Computed values

Within r2SCAN+D4, orthorhombic aluminum niobium chloride AlNbCl8 (space group #63) is found to have a lattice energy of 88.8 kJ mol⁻¹. BaDyFe4O7 (space group C2) was studied in r2SCAN+U, where its average volume per atom equals 13.8 Å³/atom. Within r2SCAN+U, monoclinic lithium iron chromium oxide Li2FeCrO4 (space group #10) is found to have a largest site-resolved magnetic moment of 3.97 μB, a volume magnetization μ_0M of 0.00 T and a lowest energy among non-FM spin configurations, referenced to FM of -46.2 meV per magnetic atom. Within r2SCAN+rVV10, Li2MnCl4 (space group Imma) is found to have a formation energy from the elements of -1.93 eV/atom. Al2(SeO3)3·6H2O (space group P-62c) was studied in DFT-HSE06, where its computed energy gap equals 6.41 eV. Within PBEsol+DMFT at 600 K, paramagnetic, LiMnCl3 (space group R-3) (double counting: following, kelvin: 600) is found to have a largest long-time local moment (z component, paramagnetic DMFT) of 4.9 μB and a maximum instantaneous local moment along a single axis (DMFT) of 4.87 μB. Within DFT-HSE06, tetragonal cesium rubidium selenide CsRbSe (space group #87) is found to have a computed energy gap of 2.43 eV. Within DFT-PBE, orthorhombic B2O6RbTa (space group #31) is found to have an average volume per atom of 14.6 Å³/atom.